First-principles data

Compound, Space group, Theory, Result
Sr2MnPt3Sn4, P-4m2, DFT-r2SCAN, ρλ along the worst axis 48.7 ×10⁻¹⁶ Ω m²; current spin polarisation P 16 %
Y6Ag5Al, Cmmm, DFT-r2SCAN, ρλ along the worst axis 22.0 ×10⁻¹⁶ Ω m²
V4CrRu5, P4/mmm, DFT-r2SCAN, ρλ along the worst axis 44.1 ×10⁻¹⁶ Ω m²; current spin polarisation P 15 %
HfNiGa2 intermetallic, I4mm, DFT-r2SCAN, ρλ along the worst axis 43.9 ×10⁻¹⁶ Ω m²
Y5Mg4Ga, P4/mmm, DFT-r2SCAN, ρλ along the worst axis 38.6 ×10⁻¹⁶ Ω m²; current spin polarisation P 3 %
yttrium ruthenium rhodium boride (YRu2RhB2), Cmmm, DFT-r2SCAN, ρλ along the worst axis 18.1 ×10⁻¹⁶ Ω m²
Ni2PtGa, P4/mmm, DFT-r2SCAN, ρλ along the worst axis 16.0 ×10⁻¹⁶ Ω m²; current spin polarisation P 6 %
2H Cu3Al martensite, -, DFT-r2SCAN, ρλ along the worst axis 9.04 ×10⁻¹⁶ Ω m²
ZnMnScS4, Imma, DFT-r2SCAN, ρλ along the worst axis 89.7 ×10⁻¹⁶ Ω m²; current spin polarisation P 100 %
Y4RuIn2 intermetallic, C2/m, DFT-r2SCAN, ρλ along the worst axis 26.0 ×10⁻¹⁶ Ω m²
La7Pt16, I-42m, DFT-r2SCAN, ρλ along the worst axis 36.1 ×10⁻¹⁶ Ω m²
yttrium cobalt phosphide (YCo6P4), P-6m2, DFT-r2SCAN, ρλ along the worst axis 70.8 ×10⁻¹⁶ Ω m²
BaZnIn2Sn intermetallic, I4mm, DFT-r2SCAN, ρλ along the worst axis 58.6 ×10⁻¹⁶ Ω m²
Ti3Pd4In intermetallic, Pmma, DFT-r2SCAN, ρλ along the worst axis 23.8 ×10⁻¹⁶ Ω m²; current spin polarisation P 6 %
LaRuCuGa2 intermetallic, P4/nmm, DFT-r2SCAN, ρλ along the worst axis 20.5 ×10⁻¹⁶ Ω m²
La2CuIn8 intermetallic, P4/mmm, DFT-r2SCAN, ρλ along the worst axis 24.5 ×10⁻¹⁶ Ω m²